DFT results

Within optB86b-vdW on r2SCAN geometries, Bi on Ti's site in Ti2AlC (P63/mmc) (remark: not checked against measurements) is found to have a solution energy (against bulk Bi and bulk Ti) of 4.72 eV.
Within PBEsol on rescaled r2SCAN geometries, argon trapped by the silicon vacancy in titanium monosilicide (TiSi) (Pnma) (Ar neighbors: 5 Ti + 2 Si, incl. vacancy formation energy, μ(Ar) from Ar(g), μ(Si) from elemental Si) (remark: not checked against measurements) is found to have a solution energy (without zero-point energy) of 7.03 eV and a solution energy (with zero-point energy from r2SCAN) of 7.07 eV.
Within optB86b-vdW on r2SCAN geometries, iridium substituting for aluminum in nickel monoaluminide (NiAl) (Pm-3m) (chemical potentials bounded by the elemental phases or spontaneous vacancy formation, competing compounds not considered) (remark: not checked against measurements) is found to have a solution energy (Ni-rich, Ir from bulk Ir) of 0.11 eV and a solution energy (Al-rich, Ir from bulk Ir) of 1.17 eV.
Within r2SCAN+rVV10 on r2SCAN geometries, Ag_i in a-C:H with 36 at.% H (in charge state +1, EF = (E_VBM + E_CBM)/2, averaged over the most favourable site per cell) (remark: not checked against measurements; the glass is a bond-switching model) is found to have a solution energy (against bulk Ag) of 2.20 eV and a solution energy (against a free Ag atom) of -0.97 eV.
Sc on Co's site in CoSi2 (Fm-3m) (rich limits set by the pure elements or spontaneous vacancies, ignoring other compounds) was studied in optB86b-vdW on r2SCAN geometries (remark: not checked against measurements), where its solution energy (Co-rich, Sc from bulk Sc) equals 2.97 eV and its solution energy (Si-rich, Sc from bulk Sc) equals 1.62 eV.
One He atom in a-GeSe (most stable site in a single supercell, center 3.56 Å from the nearest unperturbed host atom, shortest guest–host distance d(He–Se) = 3.56 Å) was studied in PBE0-D3(BJ) on r2SCAN+rVV10 geometries (remark: not checked against measurements; a learned potential made the glass), where its solution energy (from the free gas, negative if bound) equals -0.04 eV.
Within PBEsol on r2SCAN geometries, vanadium substituting for nickel in trinickel silicide (Ni₃Si) (Pm-3m) (remark: not checked against measurements) is found to have a solution energy (against bulk V and bulk Ni) of 0.68 eV.
F trapped at a vacancy of N in Ti2AlN (P63/mmc) (F next to 6 Ti, including the vacancy's formation, F taken from F2 gas, removed N referred to the pure element) was studied in r2SCAN+rVV10 on rescaled r2SCAN geometries (remark: not checked against measurements), where its solution energy (without zero-point energy) equals 1.25 eV and its solution energy (with zero-point energy from r2SCAN) equals 1.28 eV.
Within PBEsol on rescaled r2SCAN geometries, nitrogen trapped by the tungsten vacancy in tungsten monocarbide (WC) (P-6m2) (N in a W vacancy surrounded by 5 W and 1 C, C host atoms displaced from ideal sites, vacancy creation included, N supplied from N₂ gas, removed W to pure W) (remark: not checked against measurements) is found to have a solution energy (without zero-point energy) of 5.83 eV and a solution energy (with zero-point energy from r2SCAN) of 5.86 eV.
an extra La atom in amorphous Al3O3N (charge +2, Fermi level at mid-gap, mean over cells' lowest sites) was studied in HSE06 on r2SCAN geometries (remark: not checked against measurements; a learned potential made the glass; charge or spin leaves the guest in some cells; an electronic state is unsure), where its solution energy (against a free La atom) equals -5.27 eV.
La on Zr's site in ZrSi2 (Cmcm) (rich limits set by the pure elements or spontaneous vacancies, ignoring other compounds) was studied in optB86b-vdW on r2SCAN geometries (remark: not checked against measurements), where its solution energy (Zr-rich, La from bulk La) equals 1.69 eV and its solution energy (Si-rich, La from bulk La) equals -0.32 eV.
Copper substituting for rhodium in rhodium monosilicide (RhSi) (Pnma) (chemical potentials bounded by the elemental phases or spontaneous vacancy formation, competing compounds not considered) was studied in optB86b-vdW on r2SCAN geometries (remark: not checked against measurements), where its solution energy (Rh-rich, Cu from bulk Cu) equals 1.54 eV and its solution energy (Si-rich, Cu from bulk Cu) equals -0.03 eV.
Within HSE06 on r2SCAN geometries, interstitially incorporated Mo in amorphous La₂Si₂O₇ (in charge state +2, EF = (E_VBM + E_CBM)/2, averaged over the most favourable site per cell) (remark: not checked against measurements; a learned potential made the glass) is found to have a solution energy (against a free Mo atom) of -4.01 eV.
an extra Al atom in amorphous W36Si14N50 (relaxed from the largest voids, mean over sites) was studied in PBEsol on r2SCAN geometries (remark: not checked against measurements; a learned potential made the glass; the glass settled further at some sites; an estimate, as the glass settled further at some sites), where its solution energy (against bulk Al) equals -1.00 eV.
One Kr atom in a-Al₂SiO₅ (most stable site in a single supercell, center 2.42 Å from the nearest unperturbed host atom, shortest guest–host distance d(Kr–O) = 2.79 Å) was studied in PBE0-D3(BJ) on r2SCAN+rVV10 geometries (remark: not checked against measurements; a learned potential made the glass; bonds of the glass change), where its solution energy (from the free gas, negative if bound) equals 0.54 eV.
Within PBEsol on r2SCAN geometries, lanthanum substituting for molybdenum in molybdenum monophosphide (MoP) (P-6m2) (remark: not checked against measurements) is found to have a solution energy (against bulk La and bulk Mo) of 2.86 eV.
Within r2SCAN+rVV10, one NO molecule in SiO₂ glass of ordinary density modelled by the bond-switching method (most favorable site in one cell, center to nearest glass atom 3.2 Å before insertion, shortest contact after insertion 3.16 Å for O–O) (remark: not checked against measurements; the glass is a bond-switching model; the search can miss sites where the gas takes an electron or reacts) is found to have a solution energy (from the free gas, negative if bound) of -0.32 eV and a zero-point correction to the solution energy of 0.02 eV.
Within PBEsol on r2SCAN geometries, antimony substituting for titanium in titanium disilicide (TiSi₂) (Cmcm) (remark: not checked against measurements) is found to have a solution energy (against bulk Sb and bulk Ti) of 6.34 eV.
interstitially incorporated Rh in amorphous Y₂Si₂O₇ (in charge state +3, EF = (E_VBM + E_CBM)/2, averaged over the most favourable site per cell) was studied in PBEsol on r2SCAN geometries (remark: not checked against measurements; a learned potential made the glass), where its solution energy (against bulk Rh) equals 4.47 eV and its solution energy (against a free Rh atom) equals -2.20 eV.
Ti on Ru's site in Ru2Al3 (I4/mmm) was studied in PBEsol on r2SCAN geometries (remark: not checked against measurements), where its solution energy (against bulk Ti and bulk Ru) equals 0.87 eV.
Boron trapped by the carbon vacancy in hafnium(IV) carbide (HfC) (Fm-3m) (B coordinated by 6 Hf, vacancy formation energy included, referenced to α-rhombohedral B and elemental C) was studied in r²SCAN (remark: not checked against measurements), where its solution energy (without zero-point energy) equals 1.48 eV.
Within DD-PBE0 on r2SCAN geometries, interstitially incorporated Ru in amorphous Y₂O₃ (in charge state +4, EF = (E_VBM + E_CBM)/2, averaged over the most favourable site per cell) (remark: not checked against measurements; a learned potential made the glass; the glass settled further in some cells) is found to have a solution energy (against a free Ru atom) of -2.30 eV.
Iridium substituting for boron in niobium diboride (NbB₂) (P6/mmm) was studied in PBEsol on r2SCAN geometries (remark: not checked against measurements), where its solution energy (against bulk Ir and bulk B) equals 2.47 eV.
Potassium substituting for niobium in niobium subnitride (Nb₂N) (P-31m) (chemical potentials bounded by the elemental phases or spontaneous vacancy formation, competing compounds not considered) was studied in PBEsol on r2SCAN geometries (remark: not checked against measurements), where its solution energy (Nb-rich, K from bulk K) equals 5.34 eV and its solution energy (N-rich, K from bulk K) equals 3.73 eV.